Computed values

Li2Be2PBi [P4mm, tetragonal] by HSEsol -> calculated min. direct gap 1.129 eV, hole conductivity effective mass (directional harmonic mean) 0.231 m₀
LiCa2PO [P4/mmm, tetragonal] by r2SCAN -> formation energy per atom -1.96 eV atom⁻¹
In3Si2Bi2 [C2/m] by PBEsol -> crystallographic density D_x 7.426 g/cm3, avg. NN distance r_NN 2.699 angstrom, lattice constant a 18.17 angstrom, unit cell dimension b 4.024 angstrom, c 5.010 angstrom, conventional unit-cell parameter β 92.05 degrees
Ir2NiAg2 [R-3m, rhombohedral] by LDA -> N(E) within ~0.2 eV of E_F 0.939 states/eV per atom, spin polarization ratio near the Fermi energy -7.48 %, max. atomic spin moment m_s 0.132 μ_B